Simulation summary

ordered Cd$_{0.2}$Hg$_{0.4}$Zn$_{0.4}$Se (R3m) by Stillinger-Weber (force field) → elastic constant C$_{44}$ 19.34 GPa, isotropic Poisson ratio (VRH) 0.317, speed of sound (longitudinal, polycrystalline) 3.667 km/s, transverse acoustic velocity v$_{T}$ in polycrystalline form 1.897 km/s, Debye temperature from elastic constants 214.2 K